Computed values

A 2D sheet of ordered InSe0.5Te0.125S0.375 was studied in HSE06, where its electron affinity equals 4.2 eV.
Within PBEsol, the (11-20) surface of CuPt-ordered GaP0.5As0.5 (5.8-Å-thick slab) is found to have an ionization energy of 5.2 eV.
Within PBE, a neutral Na interstitial in tetragonal ordered NaZnAs0.5Sb0.5 (P4mm, No. 99) (24-atom host supercell) is found to have a density of states within about 0.4 eV of the Fermi level of 0.131 states/eV per atom.
rock-salt BaO (Fm-3m) was studied in PBEsol, where its mean electronic relative permittivity equals 4.283, its long-wavelength refractive index (mean over directions) equals 2.070 and its birefringence (extraordinary less ordinary index) equals 0.000. In experiments on BaO (Fm-3m), the electronic permittivity is 4 (298 K) and the refractive index is 1.98 (at 589 nm, made by fusion).